Calculated properties

crystal & system & theory & remark & result \\
\hline
4-layer stack of BN in Ab Bc Cb Bc stacking & stacking order: bottom → top, anions: uppercase & r2SCAN+rVV10 & - & lattice constant (fixed at the lone layer's) 2.498 Å \\
rutile SnO2 & Er on Sn's site, charge -1 & r2SCAN & - & displacement of Er from the lattice site 0.00 Å \\
gaseous Zr(OiPr)2 & name: diisopropoxozirconium & r2SCAN-D4//ωB97X-D3(BJ) & not checked against measurements; a ground state's spin is unsure & vertical ionization energy 5.63 eV; adiabatic ionization energy 5.43 eV; vertical electron affinity 0.26 eV; adiabatic electron affinity 0.55 eV \\
one F atom on free-standing graphene with a six-atom hole (one ring) whose 6 rim atoms each carry one H & - & RPBE-D3(0) on r2SCAN+rVV10 geometries & r2SCAN+rVV10 missed the one such barrier measured; the top is no saddle, but the path's highest minimum; partly strain, at r2SCAN+rVV10's lattice constant & energy relative to the free atom (at the transition state for passing through) -2.70 eV; energy relative to ½ F2 (at the transition state for passing through) -1.73 eV \\